DFT results

1. trigonal FeIr2 (space group P-3m1): DFT-r2SCAN interband ε2 (3 eV) 20, interband ε2 (5 eV) 7.0
2. tetragonal Zr8Ag (space group I4/mmm): DFT-r2SCAN interband ε2 (3 eV) 14, interband ε2 (5 eV) 8.1
3. tetragonal Sr2Cu4InGa3 (space group P-4m2): DFT-r2SCAN interband ε2 (3 eV) 5.2, interband ε2 (5 eV) 5.3
4. Mg8Ag2In (space group Imm2): DFT-r2SCAN interband ε2 (3 eV) 5.9, interband ε2 (5 eV) 1.2
5. cubic PdSbAs (space group P2_13): DFT-r2SCAN interband ε2 (0.5 eV) 21, interband ε2 (0.75 eV) 35, interband ε2 (1 eV) 26, interband ε2 (1.25 eV) 38, interband ε2 (1.5 eV) 38, interband ε2 (2 eV) 36
6. orthorhombic Y2Ag7 (space group Cmcm): DFT-r2SCAN interband ε2 (3 eV) 7.3, interband ε2 (5 eV) 5.9
7. tetragonal Zr4PdSn (space group P4/mcc): DFT-r2SCAN interband ε2 (3 eV) 13, interband ε2 (5 eV) 8.8
8. Ti4Mo2Si5 (space group Ibam): DFT-r2SCAN interband ε2 (3 eV) 16, interband ε2 (5 eV) 11
9. tetragonal NbZnAl2 (space group I-4m2): DFT-r2SCAN interband ε2 (3 eV) 16, interband ε2 (5 eV) 18
10. tetragonal MgZrPt2Bi2 (space group I-42d): DFT-r2SCAN interband ε2 (3 eV) 17, interband ε2 (5 eV) 10
11. cubic YMgRhPd (space group F-43m): DFT-r2SCAN interband ε2 (0.5 eV) 118, interband ε2 (0.75 eV) 36, interband ε2 (1 eV) 18, interband ε2 (1.25 eV) 17, interband ε2 (1.5 eV) 18, interband ε2 (2 eV) 11
12. orthorhombic Sr2PtSn6 (space group Amm2): DFT-r2SCAN interband ε2 (3 eV) 12, interband ε2 (5 eV) 7.3
13. tetragonal Rb5Au2Te (space group I4/mcm): DFT-r2SCAN interband ε2 (0.5 eV) 2.4, interband ε2 (0.75 eV) 1.1, interband ε2 (1 eV) 0.93, interband ε2 (1.25 eV) 1.4, interband ε2 (1.5 eV) 2.7, interband ε2 (2 eV) 0.34
14. TiNb5 (space group Cmmm): DFT-r2SCAN interband ε2 (0.5 eV) 150, interband ε2 (0.75 eV) 60, interband ε2 (1 eV) 28, interband ε2 (1.25 eV) 19, interband ε2 (1.5 eV) 16, interband ε2 (2 eV) 15
15. BaCuSn2 (space group Cmcm): DFT-r2SCAN interband ε2 (0.5 eV) 14, interband ε2 (0.75 eV) 25, interband ε2 (1 eV) 20, interband ε2 (1.25 eV) 15, interband ε2 (1.5 eV) 14, interband ε2 (2 eV) 21
16. Ni6AlGe (space group P4/mmm): DFT-r2SCAN interband ε2 (3 eV) 8.8, interband ε2 (5 eV) 8.4
17. cubic PdAu2Bi (space group F-43m): DFT-r2SCAN interband ε2 (0.5 eV) 16, interband ε2 (0.75 eV) 32, interband ε2 (1 eV) 34, interband ε2 (1.25 eV) 32, interband ε2 (1.5 eV) 25, interband ε2 (2 eV) 34
18. tetragonal Ca2MgPt3Si4 (space group P-4m2): DFT-r2SCAN interband ε2 (3 eV) 6.1, interband ε2 (5 eV) 7.1
19. Pd8P2S (space group C2/m): DFT-r2SCAN interband ε2 (0.5 eV) 65, interband ε2 (0.75 eV) 48, interband ε2 (1 eV) 35, interband ε2 (1.25 eV) 28, interband ε2 (1.5 eV) 21, interband ε2 (2 eV) 15
20. tetragonal SrPd4Si2 (space group P4_2/mnm): DFT-r2SCAN interband ε2 (0.5 eV) 61, interband ε2 (0.75 eV) 38, interband ε2 (1 eV) 35, interband ε2 (1.25 eV) 26, interband ε2 (1.5 eV) 30, interband ε2 (2 eV) 15
21. monoclinic Zn3Ga2Sn (space group C2/m): DFT-r2SCAN interband ε2 (0.5 eV) 195, interband ε2 (0.75 eV) 115, interband ε2 (1 eV) 73, interband ε2 (1.25 eV) 50, interband ε2 (1.5 eV) 42, interband ε2 (2 eV) 26
22. Pd3PtZn (space group C2/c): DFT-r2SCAN interband ε2 (3 eV) 12, interband ε2 (5 eV) 5.5
23. ScPd15Cu4 (space group P4/mmm): DFT-r2SCAN interband ε2 (0.5 eV) 119, interband ε2 (0.75 eV) 54, interband ε2 (1 eV) 39, interband ε2 (1.25 eV) 29, interband ε2 (1.5 eV) 24, interband ε2 (2 eV) 19
24. AcAgHg (space group P-6m2): DFT-r2SCAN interband ε2 (3 eV) 6.5, interband ε2 (5 eV) 4.1